{"compound": "low-density non-crystalline InGaZnO₄ (mass density 5.24 g/cm³)", "system": "H atom (neighbours In at 1.73 Å (which has 4 O); nearest O at 2.83 and 2.94 Å) at interstitial H (charge -1; as H on metal; nearest metals In at 1.7 Å, Ga at 3.1 Å, Ga at 3.5 Å, Zn at 3.7 Å and Ga at 3.7 Å)", "method": "HSE06 on r2SCAN geometries", "remark": "such values missed their lab check, which had only other elements; a learned potential made the glass; usually not the lowest form at this charge", "²H quadrupole coupling constant C_Q [MHz]": 0.058, "quadrupole asymmetry parameter η": 0.07}